Computed values

Crystal	Space group	Functional	Remark	Energy of mixing from Ba2CaF6 and Sr2CaF6 in the Immm structure [meV/atom]
BaSrCaF₆	#44	r2SCAN50	doubtful: it includes the strain energy of another functional's geometry	10.50